Calculated properties

| Crystal | System | Functional | Remark | Result |
|---|---|---|---|---|
| ytterbium-doped Hf0.5Zr0.5O2, antipolar orthorhombic phase (Pbca), 18.8% of cation sites doped, 4.69% of oxygen sites vacant as compensation | stress-free, one quasi-random Hf13Zr13Yb6O61 cell | r2SCAN+rVV10 | a more distorted form of the stress-free antipolar phase is lower | mean qB(Yb) 2.21 e; mean qB(Hf) 2.72 e; mean qB(Zr) 2.68 e; mean qB(O) -1.37 e |
| charge-compensated Yb-doped tetragonal HfO2 (P42/nmc) with Yb on 18.8% of cation sites and vacancies on 4.69% of O sites | stress-free, one quasi-random Hf26Yb6O61 cell | r2SCAN+rVV10 | the tetragonal cell is distorted, and is tetragonal only on average; nearer to cubic than to tetragonal | mean qB(Yb) 2.23 e; mean qB(Hf) 2.73 e; mean qB(O) -1.38 e |